| Crystal | Symmetry | System | Functional | Remark | Result |
|---|---|---|---|---|---|
| Ni1 Pd1 Se4 | P2/m | - | DFT-LDA | - | density of states within about 0.4 eV of the Fermi level 0.442 states/eV per atom |
| Co2 Ge1 Ni1 Pd1 Si3 | Pm | 1/1 SL | r2SCAN meta-GGA | - | density of states within about 0.4 eV of the Fermi level 0.354 states/eV per atom |
| Ge2SbBiSe5 | - | sheet, two layers, turned 180°, Se over a deeper Se | r2SCAN+rVV10 | doubtful | ionization potential 5.18 eV |
| C1 Cr1 Hf1 N1 | P3m1 | - | MACE-MPA-0 (machine-learned potential) | not the ground state | formation energy -0.49 eV per atom |
| I4 S2 Sb4 Se1 Te1 | Pm | 1/1 SL | PBE+D3(BJ) | - | mean electron effective mass 0.29 electron masses |
| Nb2GaC MAX phase | P63/mmc | - | DFT (PBE) | - | volume 14.5 Å³ per atom |
| ordered LaAl0.5Ga0.5O3 | P4/mmm | 1/1 SL | DFT (PBEsol) | - | formation energy -3.07 eV per atom |
| Ni3Sn2Bi2 | Cm | - | DFT-LDA | - | density of states within about 0.4 eV of the Fermi level 0.473 states/eV per atom |